Simulation summary

LiTi3P4 (R-3m)
functional: PBEsol with the coupling to phonons
Sommerfeld coefficient: 13.70 mJ/(mol K²)

MoSb2O6 (Pc)
functional: r2SCAN, of the electrons alone, at long wavelengths
optical anisotropy Δn: 0.247
index of refraction (n): 2.410

MoO2Cl2 (molybdenum(VI) dichloride dioxide) (Cc)
functional: r2SCAN+D4
calculated density: 3.12 g/cm3
E_hull (compound itself excluded from the hull): -41 meV per atom
experiment: MoO2Cl2 (phase not stated): density = 3.31 g/cm³ (290 K)

orthorhombic praseodymium scandate
functional: PBEsol
energy to promote an f electron to empty band states (Hubbard-I limit): 5.5 eV

Na2Ag (I4/mcm)
functional: PBEsol with the coupling to phonons
Sommerfeld coefficient: 2.83 mJ/(mol K²)

Pd2ZnAl (P4/mmm)
functional: r2SCAN
electrical resistivity at 300 K: 9 μΩ·cm

LiSH (Cc)
functional: r2SCAN+rVV10
calculated density: 1.44 g/cm3
E_hull (compound itself excluded from the hull): -27 meV per atom
cohesion energy: 3.22 eV/atom
experiment: LiSH (P42/mmc): density = 1.38 g/cm³

Cs2Pb2O3 (R-3m)
functional: r2SCAN+rVV10
pressure derivative of the average refractive index (dn/dP): 28.44 10⁻³ per GPa
largest stress-optical coefficient: 15.9 per TPa
maximum acousto-optical figure of merit n⁶p²/(ρv³) for longitudinal sound waves: 38.08 10⁻¹⁵ s³/kg
Brillouin figure (n⁷p²/ρv)_max: 508.5 10⁻⁹ m² s/kg

BaAl2 (Fd-3m)
functional: r2SCAN+rVV10
cell volume per atom: 25 A^3/atom

CaMgBr4 (P2/m)
functional: HSE06
calculated minimum direct band gap: 5.23 eV

Cs2SnSbAs (C2/m), temperature: 300
functional: r2SCAN
highest principal lattice thermal conductivity (LTC) at 300 K from an r2SCAN phonon BTE calculation: 0.68 W/mK
direction-averaged phonon thermal conductivity of the isotopically pure crystal at 300 K from the Boltzmann transport equation with r2SCAN: 0.43 W/mK
r2SCAN BTE 4ph share of heat-carrying phonon scattering at T = 300 K: 16 %
phonon MFP at 50% of cumulative κ_L at 300 K from the Boltzmann transport equation with r2SCAN: 7.7 nm

Ca2CuZn (Pmma)
functional: r2SCAN+rVV10
cell volume per atom: 24 A^3/atom

ZnBe(SeCN)4 (P-4)
functional: r2SCAN
heat of formation: 0.0 eV/atom

Rb3LuGe3O9 (P1)
functional: r2SCAN, of the electrons alone, at long wavelengths
index of refraction (n): 1.684
optical anisotropy Δn: 0.021

PbTiF6 (R-3)
functional: HSE06
calculated energy band gap: 6.0 eV

InPS4 (Cmcm)
functional: optB86b-vdW
heat of formation: -0.4 eV/atom